Simulation summary

reaction HfHCpCl2* → HfCpCl2* + H* on Hf/N-terminated HfN(100) / rev-vdW-DF2 / Hf-H distance in the transition state (breaking bond): 3.35 Å / magnitude of the transition state's imaginary frequency (rigid slab): 222 cm-1 / net Bader charge on the adsorbate in the transition state: -0.96 e / zero-point correction to the forward barrier: -0.09 eV